First-principles data

## Hf1 Mo1 Si6 Ti1 in P2, W_{Hf} center, sublattice concentration 1/4
PBEsol results
density of states within about 0.4 eV of the Fermi level: 0.300 states/eV per atom

## Ca2 Sn1 Zn1 in P4/mmm
r²SCAN results
density of states within about 0.4 eV of the Fermi level: 0.390 states/eV per atom

## Ag1 Ir2 Li1 O6 in R3, Ag_{Li}^× center, supercell of 40 atoms
PBEsol results
density of states within about 0.4 eV of the Fermi level: 0.671 states/eV per atom

## C4 Nb1 Zr3 in Cmmm, H_{i}^× center, supercell of 32 atoms
HSE06 results
density of states within about 0.4 eV of the Fermi level: 0.194 states/eV per atom

## Al4 Ir1 Ni2 Pt1 in Cm, Pd_{Ni} center (next to 8 Al, 4 Ir, 1 Ni and 1 Pt), sublattice concentration 1/8
r²SCAN results
density of states within about 0.4 eV of the Fermi level: 0.411 states/eV per atom

## LaZn5Ga7 in C2
HSE06 results
remark: doubtful
density of states within about 0.4 eV of the Fermi level: 0.306 states/eV per atom

## Pd1 Pt3 Te8 in C2/m
HSE06 results
density of states within about 0.4 eV of the Fermi level: 0.304 states/eV per atom

## Cu1 Ga1 Mg4 in I422
rev-vdW-DF2 results
density of states within about 0.4 eV of the Fermi level: 0.374 states/eV per atom

## Cu3 La4 O4 S4 in Fmm2, v_{Cu}^× center (site 2 of 2), supercell of 30 atoms
r²SCAN results
density of states within about 0.4 eV of the Fermi level: 0.476 states/eV per atom

## C1 S2 V2 in R-3m, Bi_{S} center, sublattice concentration 1/14
HISS results
density of states within about 0.4 eV of the Fermi level: 0.258 states/eV per atom

## Pd9 Pt1 Sn2 in P4/mmm, In_{Sn} center, sublattice concentration 1/4
r²SCAN results
density of states within about 0.4 eV of the Fermi level: 0.876 states/eV per atom

## V6MoAl in Pm-3
HSE06 results
density of states within about 0.4 eV of the Fermi level: 0.682 states/eV per atom

## Al4 Co2 Sc3 in P-6, Ga_{Al} center (8-fold site), sublattice concentration 1/12
PBEsol results
density of states within about 0.4 eV of the Fermi level: 0.593 states/eV per atom
spin polarisation near the Fermi level: -7.34 %
net spin moment of the cell: 1.308 μB
largest spin moment on one atom: 0.519 μB

## MnCo2Pt5 in Fmm2
r²SCAN results
density of states within about 0.4 eV of the Fermi level: 0.709 states/eV per atom
spin polarisation near the Fermi level: -35.58 %
largest spin moment on one atom: 3.977 μB

## Al1 Cu7 in Fm-3m
LDA results
density of states within about 0.4 eV of the Fermi level: 0.289 states/eV per atom

## Mn2Ir2Co2GaSi in P-4m2
r²SCAN+rVV10 results
density of states within about 0.4 eV of the Fermi level: 0.375 states/eV per atom
spin polarisation near the Fermi level: 59.82 %
largest spin moment on one atom: 3.498 μB

## MnAl in P4/mmm, Ni substituting for Mn, 6.25% Ni
PBEsol results
density of states within about 0.4 eV of the Fermi level: 0.607 states/eV per atom
spin polarisation near the Fermi level: -40.76 %
net spin moment of the cell: 33 μB
largest spin moment on one atom: 2.336 μB

## Cu2HgSnSe4 in Amm2
v2-sregTM results
density of states within about 0.4 eV of the Fermi level: 0.312 states/eV per atom

## MnCoPtAl in F-43m, neutral Al-on-Mn antisite, 32-atom cell
r²SCAN results
density of states within about 0.4 eV of the Fermi level: 0.255 states/eV per atom
spin polarisation near the Fermi level: 44.22 %
net spin moment of the cell: 36.42 μB
largest spin moment on one atom: 3.652 μB

## Al1 Mg1 Zr6 in P4/mmm, Mn_{Mg} center, sublattice concentration 1/4
r²SCAN results
density of states within about 0.4 eV of the Fermi level: 0.907 states/eV per atom
spin polarisation near the Fermi level: 1.41 %
largest spin moment on one atom: 4.249 μB

## Co1 Ni1 Si2 Zr2 in Pmc21
r²SCAN results
density of states within about 0.4 eV of the Fermi level: 0.617 states/eV per atom
energy of mixing from ZrCoSi and ZrNiSi in the Pnma structure: 9.895 meV/atom

## platinum digermanide in P-1, v_{Pt}^× center, supercell of 36 atoms
optB88-vdW results
density of states within about 0.4 eV of the Fermi level: 0.419 states/eV per atom

## MgIrAgIn in F-43m, Cu substituting for Ag, 1 in 8
HSE06 results
density of states within about 0.4 eV of the Fermi level: 0.329 states/eV per atom

## Ag1 Sn2 in I4/mmm
r²SCAN+SOC results
density of states within about 0.4 eV of the Fermi level: 0.372 states/eV per atom

## Mo2GaC MAX phase in P63/mmc, Cl substituting for C, 1 in 8
r²SCAN results
density of states within about 0.4 eV of the Fermi level: 0.523 states/eV per atom

## TaS2, As substituting for S in a sheet, 12.5% As
r²SCAN results
remark: doubtful: the cells may differ in a second way, such as a distortion that only some of them made, so their differences needn't come from the stated change
density of states within about 0.4 eV of the Fermi level: 0.576 states/eV per atom

## Sn1 Ti2 in P63/mmc, Lu_{Sn} center, sublattice concentration 1/12
PBEsol results
density of states within about 0.4 eV of the Fermi level: 0.983 states/eV per atom

## h-TiAl2
rMS-RPBEl results
density of states within about 0.4 eV of the Fermi level: 0.464 states/eV per atom

## Pt5SiBi in P4/mmm
PBEsol results
remark: doubtful: the average over energy may be far from the value at the Fermi level itself, and can even change the other way
density of states within about 0.4 eV of the Fermi level: 0.448 states/eV per atom

## Sr6ZnBi2 in P31m, neutral Sr vacancy (4-fold site), 27-atom cell
HSE06 results
remark: doubtful: the average over energy may be far from the value at the Fermi level itself, and can even change the other way
density of states within about 0.4 eV of the Fermi level: 0.289 states/eV per atom

## As3 La4 Se1 in P2/c, As_{Se}^× center, supercell of 32 atoms
HSE06 results
density of states within about 0.4 eV of the Fermi level: 0.209 states/eV per atom

## C5 Mo1 Si2 Ta2 in P3m1
rev-vdW-DF2 results
density of states within about 0.4 eV of the Fermi level: 0.426 states/eV per atom